Computed values

compound  symmetry  system  functional  remark  result
rock salt Zn0.67Mg0.33O with S on 2.08% of the anion sites  -  stress-free, one quasi-random Zn32Mg16O47S cell  r2SCAN meta-GGA  the same calculation in r2SCAN+rVV10 missed its lab check  E − E_wz 90.0 meV per formula unit
CCHCO* dissociation to CCHC* + O* at the (100) surface of iridium  -  -  optB88-vdW//rev-vdW-DF2  the same calculation in rev-vdW-DF2 missed its lab check  barrier height from the adsorbed reactant to the transition state 1.27 eV
Ga on Hf's site near the interface of amorphous HfO2 on amorphous In3GaZn2O8  -  2.0 Å into the amorphous HfO2 from interface 2, at a site bonded to 7 O  HISS  one site in one model; involves a charge at which the stack's own anions bond to each other; the same calculation in HSE06 missed its lab check  effective correlation energy U_eff at charge state 0 -1.03 eV
diamond cubic Si  Fd-3m  Zn on Si's site next to interstitial Ni, charge 0, spin 1, about C3v symmetry, nucleus: Si with 4 Si at 2.36 Å, 5.99 Å from the atom with the most spin, mean of 6 alike  HSE06 hybrid DFT  the ground state is unsure; the isotropic part lacks core polarization  smallest-magnitude principal value of the ²⁹Si hyperfine tensor -5.30 MHz; intermediate-magnitude principal value of the ²⁹Si hyperfine tensor -5.50 MHz; ²⁹Si principal hyperfine coupling constant of largest magnitude -9.37 MHz
MoP  P-6m2  Ta atom occupying a Mo lattice site (TaMo)  RPBE on r2SCAN geometries  not checked against measurements  dissolution energy of Ta with elemental bulk Ta and Mo as reference states -0.31 eV
non-crystalline In-Zn oxide of metal composition In:Zn = 1:3  -  O atom (bonded to 2 In and 2 Zn; 2.86 Å from the defect) at an O vacancy holding one H (charge -1; as H on metal; the missing O was bonded to 2 In and 2 Zn; nearest metals Zn at 1.9 Å, In at 1.9 Å, Zn at 2.1 Å, In at 2.4 Å and Zn at 2.7 Å)  LAK on r2SCAN geometries  such values missed their lab check; a learned potential made the glass; it may ionize in a larger cell; metals trap two of the electrons, and in HSE06 such forms are almost never as stable as charge +1  oxygen-17 quadrupolar coupling C_Q 2.04 MHz
amorphous indium gallium zinc oxide with an atomic ratio of In:Ga:Zn = 1:3:2  -  Zn atom (bonded to 5 O; 3.85 Å from the defect) at an O vacancy holding one H (charge -1; as H on metal; the missing O was bonded to 2 Ga and 2 Zn; nearest metals Ga at 1.8 Å, Zn at 2.2 Å, Ga at 2.4 Å, Zn at 3.3 Å and Ga at 3.6 Å)  LAK on r2SCAN geometries  such values missed their lab check; a learned potential made the glass; metals trap two of the electrons, and in HSE06 such forms are almost never as stable as charge +1  ⁶⁷Zn NMR quadrupolar coupling parameter C_Q -15.3 MHz
Hf(OEt)4 adsorbed on hydroxylated anatase TiO2(001), with 4.7 terminal OH per nm²  -  coverage 0.39 per nm², intact  HSE06-D3//r2SCAN+rVV10  not checked against measurements; the real surface's reconstruction is left out; counts from the monomer, though the vapour can be largely dimers  E_ad (negative values indicate attraction to the surface) -2.81 eV
a-HfO2 (6.7 OH/nm²)  -  F atom (bonded to C, and to Hf of the surface) of intact adsorbed CH2F2, coverage 0.84 per nm²  HSE06 ΔSCF on r2SCAN+rVV10 geometries  its lab check passed, but had no case like this; one small patch, and a learned potential made the glass  binding energy E_b of the fluorine 1s level with respect to the vacuum level of the surface without adsorbates (calibrated to one measured line) 692.68 eV
GaN (P63mc) with Mn on 2.78% of the Ga sites (1.2×10²¹ cm⁻³)  -  periodic array of neutral dopants, at the undoped r2SCAN lattice, site symmetry 3m, no spin-orbit coupling  r2SCAN meta-GGA  not checked against measurements  ΔE on doping, lowest split VBM level (majority spin) -0.106 eV; spectral weight of the lowest component of the split valence band maximum in the majority-spin channel 80 %; doping-induced valence-band-edge shift ΔE_v for the second-lowest split component (majority spin) 1.210 eV; spectral weight of the second-lowest VBM-derived level (majority spin) 16 %
InP  -  defect pair of an O atom occupying a P lattice site and H in an interstitial position (O(P)–H(i)), charge +1, spin 1/2, about C3v symmetry, nucleus: In with 1 H at 2.42 Å and 3 P at 2.54 Å, 2.42 Å from the atom with the most spin  r2SCAN on HSE06 geometries  this charge is never the stable one  Voronoi atomic spin population ρ 0.227 electrons
reaction Mo(PhMe)2* → Mo(cyclo[C(CH2)CHCHCHCHCH])(PhMe)* + H* on Mo(110) precovered with 9.1 CO per nm²  -  1.75 nm² cell  r2SCAN+rVV10//rev-vdW-DF2  the same calculation in rev-vdW-DF2 missed its lab check on clean surfaces' barriers; any barrier to entering the layer is left out  transition-state energy referenced to the vapor-phase reactant -2.08 eV
WS2  -  W primary knock-on atom (PKA), 2H polytype, bonded to 6 S, 150-atom cell at 0 K, at r2SCAN+rVV10's lattice, kicked about 3° off the line of one of its bonds, towards that neighbour, 3° from pointing at a bonded neighbour, 130° from the c axis, on a line that passes 0.1 Å from the S atom 2.4 Å ahead, one trajectory after a recoil of 27.1 eV  r2SCAN molecular dynamics  -  residual S vacancy count 1; residual W vacancy count 0.00; final N_int + N_off-site + N_antisite 3; number of atoms that replaced another atom of the same element 0.00; final displacement of the primary knock-on atom 3.5 Å
Al substituting for Si at the (111) twin boundary in MnP-type NiSi  -  0.88 solute atoms per nm²  r2SCAN meta-GGA  not checked against measurements; the solute's site lies off the boundary plane  segregation energy at the most favourable site relative to the corresponding bulk NiSi site, negative if bound 0.08 eV
missing oxygen atom near the interface of o-Hf0.5Zr0.5O2(100) on a-Al2O3  -  1.0 Å into the amorphous Al2O3 from interface 2, at a site bonded to 2 Al + 1 Zr  TASK  one site in one model; a lower structure may be missing; the same calculation in HSE06 missed its lab check  (+2/+1) charge transition level above the VBM of orthorhombic Hf0.5Zr0.5O2 2.96 eV
GaAlAs2 in the P-4m2 structure with 12.5% Cd occupancy of the Al sublattice (1.4×10²¹ cm⁻³)  -  ordered alloy, periodic array of neutral dopants, at the undoped r2SCAN lattice, no spin-orbit coupling  HSE06 on r2SCAN geometries  not checked against measurements  energy separation of the Γ valley from the lowest conduction band minimum in the undoped crystal 0.049 eV; doping-induced shift of the Γ valley relative to the conduction band edge -0.031 eV; energy of the conduction valley at 0.94 along Γ→M above the CBM, undoped host 0.254 eV; change on doping in the energy of the conduction valley at 0.94 of the way from Γ to M relative to the band edge 0.054 eV
gas-phase insertion TaH3Cp2 + SiCl2 → TaH2(SiHCl2)Cp2  -  -  ωB97M-V//ωB97X-D3(BJ)  -  Eckart tunneling correction factor for the highest transition state at 100 °C 1; Eckart tunneling correction factor for the highest transition state at 200 °C 1; Eckart tunneling correction factor for the highest transition state at 300 °C 1; Eckart tunneling correction factor for the highest transition state at 400 °C 1
gas-phase formation of Ti(NH2NH)Cl3 and CH4 from Ti(CH3)Cl3 and N2H4 by protonolysis  -  -  CCSD(T)//ωB97X-D3(BJ)  the same calculation in ωB97M-V missed its lab check on transition metals' reaction enthalpies  enthalpy of reaction at 298 K -158.8 kJ mol⁻¹
SiF2I2 adsorbed on Co/Si-terminated CoSi2(110)  -  -  optB88-vdW//rev-vdW-DF2  the same calculation in rev-vdW-DF2 missed its lab check  adsorption energy, with more negative values meaning stronger binding -0.90 eV; formation energy w.r.t. HF(g) + SiH4(g) + HI(g) + H2(g) -4.79 eV
clean AlN (10-10) facet  -  reaction Ga(CH3)3(g) → Ga(CH3)2* + CH3* (dissociative adsorption; Ga(CH3)2 goes to the N atom and CH3 to the Al atom) at two top atoms that face each other across a trough (bare Al and bare N), 1.23 nm² cell  ωB97M-V//r2SCAN+rVV10  not checked against measurements  energy change on going from the separated reactants to the product -2.55 eV
hexagonal La2O3(0001) dosed from the pristine state to 3.3 adsorbed HCl per nm²  -  1.20 nm² cell  r2SCAN+rVV10  a rebuilt layer, which a real surface needn't reach  Bader charge state (average net charge) of newly added Cl attached to 3 La -0.77 e; mean Cl-La bond length for added Cl bonded to 3 La 3.004 Å
α-Al2O3  -  defect pair of a F atom occupying an O lattice site and a N atom occupying an O lattice site (FO–NO), charge -1, spin 1/2, about C1 symmetry, nucleus: Al with 5 O at 1.87 to 2.11 Å, with the most spin  r2SCAN on HSE06 geometries  this charge is never the stable one; the isotropic part lacks core polarization  a_iso(²⁷Al) 1545 MHz; b(²⁷Al) = (A_∥ − A_iso)/2 34.4 MHz
cubic Y2O3  Ia-3  defect pair of a N atom occupying an O lattice site and a N atom occupying an O lattice site (NO–NO), charge +2, spin 1, about C2 symmetry, nucleus: O with 4 Y at 2.28 to 2.32 Å, 2.92 Å from the atom with the most spin, mean of 2 alike  DD-PBE0 on HSE06 geometries  -  isotropic hyperfine interaction with the oxygen-17 nucleus -2.17 MHz; anisotropic ¹⁷O hyperfine coupling constant b (A∥ = a + 2b) -1.37 MHz; ¹⁷O quadrupole coupling constant -0.90 MHz; Voronoi atomic spin population ρ 0.015 electrons
bixbyite In2O3  Ia-3  Al on In's site next to Mo on In's site, in its lowest form at each charge  DD-r2SCAN  not checked against measurements  lowest principal value of the force dipole tensor at defect charge q = +3, Fermi level at the top of the valence band (positive when it dilates the crystal) -14.1 eV; elastic dipole P_mid (intermediate eigenvalue, positive for outward expansion of the crystal), charge +3, E_F = VBM -10.3 eV; maximum eigenvalue of the elastic dipole tensor P_ij for q = +3 and E_F = E_VBM (positive = expansive) -8.6 eV
surface step H2* → 2 H* over mixed Al/Sc-terminated Al3Sc(111) carrying 8.6 Cl per nm²  -  1.16 nm² cell  RPBE//rev-vdW-DF2  not checked against measurements  surface reaction energy ΔE, each adsorbate in its own cell -0.26 eV
normal Al-O bond in the near-interface region of Al2O3 on Ge(001)  -  0.9 Å into the amorphous Al2O3 from interface 1, the upper (001) face of Ge against Al2O3, total charge 0, reaction: Al-O + H2O → Al-OH + H-O  RPBE  one path at one site in one model; an end point may not be fully relaxed; the end is hardly a minimum; the path dips below its start; not checked against measurements  ΔE = E_final − E_initial 0.70 eV
NaCl-type MgO supercell (16 f.u.) with 1 Ti substituting for Mg and 1 Mg vacancy  -  lowest arrangement found, stress-free, space group I4/mmm, pseudocubic axes a ≤ b ≤ c  PBEsol on r2SCAN+rVV10 geometries  not checked against measurements  mean Born effective charge Z*_aa of O -2.04 e; site-averaged b-axis Born effective charge of oxygen -2.04 e; mean cc component of the Born effective charge tensor of O -2.02 e
4H-SiC(0001) with one OH on every top-layer Si atom  -  ordered monolayer of the silanetriol C6H7F9O3Si (O-H* + R-Si(OH)3 → O-Si(OH)2R* + H2O, R = 1H,1H,2H,2H-perfluorohexyl), 3.49 molecules per nm², 2 per cell  BEEF-vdW on rev-vdW-DF2 geometries  this kind of calculation missed its lab check; on the hexagonally stacked one of this polytype's two terraces; such changes were mostly too negative; the silanes aren't cross-linked; the uncoated slab has two close forms, which differ in work function  work function change upon coating (vacuum level shift, no band bending) 1.39 eV
ZrHfO4  Pc  C atom occupying an O lattice site (CO), on the O site with 2 Hf + 2 Zr neighbours at a mean 2.19 Å, net spin 0 μB at charge +4 and 1 μB at charge +3, in a metastable form at charge +4  DD-r2SCAN  it has rearranged away from the named sites; the host also self-traps holes; such values missed their lab check  vertical emission energy for recombination of a valence band hole with the defect in charge state +3 1.24 eV; vertical optical ionization energy, hole to the valence band, initial charge state +4 4.29 eV
GeTe  R3m  polar rhombohedral structure, in hydrostatic tension  r2SCAN meta-GGA  -  Ge-Te bond length (most elongated bond) at an average linear strain of 0% 3.297 Å; Ge-Te bond length (most elongated bond) at an average linear strain of 0.8% 3.352 Å; Ge-Te bond length (most elongated bond) at an average linear strain of 2% 3.439 Å; Ge-Te bond length (most elongated bond) at an average linear strain of 3% 3.521 Å; Ge-Te bond length (most elongated bond) at an average linear strain of 3.5% 3.564 Å; Ge-Te bond length (most elongated bond) at an average linear strain of 4% 3.610 Å
diamond-cubic Ge  Fd-3m  Tc on Ge's site, net spin 1 μB at charge 0 and 0 μB at charge -1  r2SCAN meta-GGA  one charge would lose its carrier to a band; such barriers missed their lab check, and real ones can be far lower  classical thermal barrier for electron capture from the 1D configuration-coordinate model, starting charge state 0 0.92 eV; Marcus barrier for conduction-band electron capture by the 0 charge state 1.17 eV; classical barrier for hole capture at charge state -1 (configuration-coordinate diagram) 0.08 eV; ΔE_b for h⁺ capture (Marcus), initial charge state -1 0.08 eV
ZnO (space group P63mc) with 1.39% Mo occupancy of the Zn sites (5.9×10²⁰ Mo atoms per cm³)  -  periodic array of neutral dopants, at the undoped r2SCAN lattice, site symmetry 3m, no spin-orbit coupling  LAK on r2SCAN geometries  not checked against measurements  Mo character of the CBM 0.8 %; conduction-band-edge spin splitting ΔE_c (minority − majority) 0.014 eV